r2SCAN meta-GGA gives SrBiO3 in R3 a bismuth 6s occupation number per atom of 1.4, a barycentre of the filled part of the Bi 6s band referenced to the valence band edge E_v of -8.77 eV, a bismuth 6p occupation number per atom of 1.2, a barycentre of the filled part of the Bi 6p band referenced to the valence band edge E_v of -3.83 eV, an oxygen 2p occupation number per atom of 5.1 and a barycentre of the filled part of the O 2p band referenced to the valence band edge E_v of -2.22 eV.
r2SCAN meta-GGA gives intermetallic HfGa₇ in Fm3̄m a hafnium 5d occupation number per atom of 3.2, a DOS-weighted average of E − E_F over occupied Hf 5d states of -2.83 eV, a gallium 4s occupation number per atom of 1.1, a DOS-weighted average of E − E_F over occupied Ga 4s states of -5.78 eV, a gallium 4p occupation number per atom of 1.9 and a DOS-weighted average of E − E_F over occupied Ga 4p states of -4.46 eV.
r2SCAN meta-GGA gives intermetallic Sr₂Pd₃PtSn₄ in P4̄m2 a palladium 4d occupation number per atom of 9.4, a DOS-weighted average of E − E_F over occupied Pd 4d states of -3.28 eV, a platinum 5d occupation number per atom of 9.1, a DOS-weighted average of E − E_F over occupied Pt 5d states of -3.32 eV, a tin 5s occupation number per atom of 1.5 and a DOS-weighted average of E − E_F over occupied Sn 5s states of -7.56 eV.
r2SCAN meta-GGA predicts that Sr2MnIr3Ge4 in P-4m2 has a germanium 4p occupation number per atom of 3.0 and a DOS-weighted average of E − E_F over occupied Ge 4p states of -3.53 eV.
r2SCAN+rVV10 predicts that the calcium lanthanum sulfide CaLa₄S₅ in I4/m has a lanthanum 5d occupation number per atom of 2.1, a lanthanum 4f occupation number per atom of 0.2, a DOS-weighted average of E − E_F over occupied La 4f states of -2.72 eV, a sulfur 3p occupation number per atom of 4.6 and a DOS-weighted average of E − E_F over occupied S 3p states of -4.61 eV.
r2SCAN+rVV10 gives Bi3As in Pmm2 an arsenic 4p occupation number per atom of 3.5 and a DOS-weighted average of E − E_F over occupied As 4p states of -2.63 eV.
r2SCAN meta-GGA gives Sc4NiPt2Ag in R-3m a silver 4d occupation number per atom of 9.7 and a DOS-weighted average of E − E_F over occupied Ag 4d states of -5.67 eV.
r2SCAN+rVV10 predicts that La₈SiSb₅ in I4̄ has an antimony 5s occupation number per atom of 1.5, a DOS-weighted average of E − E_F over occupied Sb 5s states of -9.27 eV, an antimony 5p occupation number per atom of 3.6 and a DOS-weighted average of E − E_F over occupied Sb 5p states of -2.55 eV.
r2SCAN+rVV10 gives PaO2Br in Cmcm a protactinium 6d occupation number per atom of 1.6, a barycentre of the filled part of the Pa 6d band referenced to the valence band edge E_v of -3.49 eV, a protactinium 5f occupation number per atom of 1.5, a barycentre of the filled part of the Pa 5f band referenced to the valence band edge E_v of -2.29 eV, an oxygen 2p occupation number per atom of 4.5 and a barycentre of the filled part of the O 2p band referenced to the valence band edge E_v of -2.88 eV.
r2SCAN meta-GGA predicts that La2Pd4InP3 in P-4m2 has an indium 5s occupation number per atom of 1.2, a DOS-weighted average of E − E_F over occupied In 5s states of -5.78 eV, an indium 5p occupation number per atom of 1.9, a phosphorus 3p occupation number per atom of 3.6 and a DOS-weighted average of E − E_F over occupied P 3p states of -3.79 eV.
r2SCAN meta-GGA predicts that LuAsP₄ in P2₁/m has an arsenic 4p occupation number per atom of 3.5, a barycentre of the filled part of the As 4p band referenced to the valence band edge E_v of -2.86 eV, a phosphorus 3p occupation number per atom of 3.5 and a barycentre of the filled part of the P 3p band referenced to the valence band edge E_v of -3.76 eV.
r2SCAN meta-GGA gives the barium aluminum germanide BaAl₃Ge₂ in C2/m a barium 5p occupation number per atom of 5.9, a DOS-weighted average of E − E_F over occupied Ba 5p states of -14.25 eV, an aluminum 3p occupation number per atom of 2.0, a DOS-weighted average of E − E_F over occupied Al 3p states of -4.32 eV, a germanium 4s occupation number per atom of 1.4 and a DOS-weighted average of E − E_F over occupied Ge 4s states of -8.58 eV.
r2SCAN+rVV10 gives ordered Rb₀.₈Na₀.₂At in R3̄m a rubidium 4p occupation number per atom of 6.0, a barycentre of the filled part of the Rb 4p band referenced to the valence band edge E_v of -9.90 eV, an astatine 6p occupation number per atom of 5.7 and a barycentre of the filled part of the At 6p band referenced to the valence band edge E_v of -0.63 eV.
r2SCAN meta-GGA gives the barium palladium molybdenum oxide BaPdMoO₆ in P312 an oxygen 2p occupation number per atom of 4.9 and a barycentre of the filled part of the O 2p band referenced to the valence band edge E_v of -2.83 eV.
r2SCAN meta-GGA gives Cu10Hg3Zn2Sn5S20 in C2 a tin 5s occupation number per atom of 1.2, a barycentre of the filled part of the Sn 5s band referenced to the valence band edge E_v of -9.15 eV, a tin 5p occupation number per atom of 2.0, a sulfur 3p occupation number per atom of 4.8 and a barycentre of the filled part of the S 3p band referenced to the valence band edge E_v of -4.10 eV.
r2SCAN meta-GGA predicts that Hf3Te in I-4 has a hafnium 5d occupation number per atom of 3.2, a DOS-weighted average of E − E_F over occupied Hf 5d states of -1.88 eV, a tellurium 5s occupation number per atom of 1.5, a DOS-weighted average of E − E_F over occupied Te 5s states of -13.54 eV, a tellurium 5p occupation number per atom of 4.0 and a DOS-weighted average of E − E_F over occupied Te 5p states of -5.55 eV.
r2SCAN+rVV10 gives C₁₃H₁₆N₂O₅ in P1̄ a carbon 2p occupation number per atom of 2.7, a barycentre of the filled part of the C 2p band referenced to the valence band edge E_v of -4.75 eV, a hydrogen 1s occupation number per atom of 0.7, a barycentre of the filled part of the H 1s band referenced to the valence band edge E_v of -4.98 eV, an oxygen 2p occupation number per atom of 4.4 and a barycentre of the filled part of the O 2p band referenced to the valence band edge E_v of -3.71 eV.
r2SCAN meta-GGA predicts that intermetallic BaY₅Zn₆ in Cmmm has a barium 5p occupation number per atom of 5.9, a DOS-weighted average of E − E_F over occupied Ba 5p states of -13.64 eV, an yttrium 4d occupation number per atom of 2.5, a DOS-weighted average of E − E_F over occupied Y 4d states of -1.70 eV, a zinc 3d occupation number per atom of 9.9 and a DOS-weighted average of E − E_F over occupied Zn 3d states of -7.22 eV.
r2SCAN+rVV10 predicts that C8H20N2O4 in P-1 has a carbon 2p occupation number per atom of 2.8, a barycentre of the filled part of the C 2p band referenced to the valence band edge E_v of -4.44 eV, a hydrogen 1s occupation number per atom of 0.6, a barycentre of the filled part of the H 1s band referenced to the valence band edge E_v of -5.11 eV, an oxygen 2p occupation number per atom of 4.8 and a barycentre of the filled part of the O 2p band referenced to the valence band edge E_v of -2.85 eV.
r2SCAN meta-GGA predicts that SrNiRh2Ga4 in R-3m has a nickel 3d occupation number per atom of 8.9, a DOS-weighted average of E − E_F over occupied Ni 3d states of -2.10 eV, a rhodium 4d occupation number per atom of 8.4, a DOS-weighted average of E − E_F over occupied Rh 4d states of -2.76 eV, a gallium 4s occupation number per atom of 1.2 and a DOS-weighted average of E − E_F over occupied Ga 4s states of -6.87 eV.
r2SCAN meta-GGA predicts that ordered Cu₂In₀.₅Ga₀.₅ in C2/m has a gallium 4s occupation number per atom of 1.3, a DOS-weighted average of E − E_F over occupied Ga 4s states of -6.52 eV, a gallium 4p occupation number per atom of 2.5 and a DOS-weighted average of E − E_F over occupied Ga 4p states of -3.74 eV.
r2SCAN+rVV10 gives Ba₅Sb₂AsO in Cmc2₁ an arsenic 4s occupation number per atom of 1.8, a barycentre of the filled part of the As 4s band referenced to the valence band edge E_v of -9.58 eV, an arsenic 4p occupation number per atom of 4.6, a barycentre of the filled part of the As 4p band referenced to the valence band edge E_v of -1.48 eV, an oxygen 2p occupation number per atom of 5.3 and a barycentre of the filled part of the O 2p band referenced to the valence band edge E_v of -2.96 eV.
r2SCAN+rVV10 predicts that the strontium silver gold antimonide Sr₂AgAu₃Sb₄ in P4̄m2 has an antimony 5p occupation number per atom of 3.9 and a DOS-weighted average of E − E_F over occupied Sb 5p states of -3.43 eV.
r2SCAN meta-GGA gives CaPdP₂O₈ in P3̄ a palladium 4d occupation number per atom of 7.9, a barycentre of the filled part of the Pd 4d band referenced to the valence band edge E_v of -3.65 eV, a phosphorus 3p occupation number per atom of 1.1, a barycentre of the filled part of the P 3p band referenced to the valence band edge E_v of -5.09 eV, an oxygen 2p occupation number per atom of 5.0 and a barycentre of the filled part of the O 2p band referenced to the valence band edge E_v of -2.97 eV.
r2SCAN+rVV10 predicts that NaBiMgSe3 in P21/m has a bismuth 6s occupation number per atom of 2.0, a barycentre of the filled part of the Bi 6s band referenced to the valence band edge E_v of -10.06 eV, a bismuth 6p occupation number per atom of 2.3, a selenium 4p occupation number per atom of 5.0 and a barycentre of the filled part of the Se 4p band referenced to the valence band edge E_v of -2.00 eV.
r2SCAN+U predicts that U₂P₃O₁₂ in Cc has a uranium 6d occupation number per atom of 1.5, a barycentre of the filled part of the U 6d band referenced to the valence band edge E_v of -5.92 eV, a uranium 5f occupation number per atom of 2.5, a barycentre of the filled part of the U 5f band referenced to the valence band edge E_v of -2.27 eV, a phosphorus 3p occupation number per atom of 1.0 and a barycentre of the filled part of the P 3p band referenced to the valence band edge E_v of -6.97 eV.
r2SCAN meta-GGA predicts that intermetallic NbRuRhAu in Pmmm has a gold 5d occupation number per atom of 9.4 and a DOS-weighted average of E − E_F over occupied Au 5d states of -5.63 eV.
r2SCAN+U predicts that the silver nickel plutonium oxide AgNiPuO₆ in P3̄1c has a plutonium 5f occupation number per atom of 4.7, a DOS-weighted average of E − E_F over occupied Pu 5f states of -2.45 eV, an oxygen 2p occupation number per atom of 4.6 and a DOS-weighted average of E − E_F over occupied O 2p states of -3.14 eV.
r2SCAN meta-GGA predicts that the yttrium aluminum germanide Y₃AlGe₃ in Cmcm has an yttrium 4d occupation number per atom of 2.1, a DOS-weighted average of E − E_F over occupied Y 4d states of -2.06 eV, an aluminum 3p occupation number per atom of 2.1, a DOS-weighted average of E − E_F over occupied Al 3p states of -3.38 eV, a germanium 4s occupation number per atom of 1.3 and a DOS-weighted average of E − E_F over occupied Ge 4s states of -8.79 eV.
r2SCAN meta-GGA predicts that Ta2MoZn in P4/mmm has a tantalum 5d occupation number per atom of 4.1, a DOS-weighted average of E − E_F over occupied Ta 5d states of -2.35 eV, a molybdenum 4d occupation number per atom of 5.4, a DOS-weighted average of E − E_F over occupied Mo 4d states of -2.41 eV, a zinc 3d occupation number per atom of 9.9 and a DOS-weighted average of E − E_F over occupied Zn 3d states of -7.44 eV.
r2SCAN meta-GGA predicts that intermetallic CaCu₅ in P6/mmm has a copper 3d occupation number per atom of 9.8 and a DOS-weighted average of E − E_F over occupied Cu 3d states of -3.14 eV.
r2SCAN meta-GGA predicts that intermetallic Mg₃Pd₂Au in P4/mmm has a palladium 4d occupation number per atom of 9.7, a DOS-weighted average of E − E_F over occupied Pd 4d states of -3.17 eV, a gold 5d occupation number per atom of 9.8 and a DOS-weighted average of E − E_F over occupied Au 5d states of -5.16 eV.